1. GaN (P63mc) with Cd on 2.08% of the Ga sites (9.2×10²⁰ cm⁻³), periodic array of neutral dopants, at the undoped r2SCAN lattice, no spin-orbit coupling: LAK on r2SCAN geometries (remark: not checked against measurements) Cd character of the CBM 1.2 %, minority-spin CBM minus majority-spin CBM 0.011 eV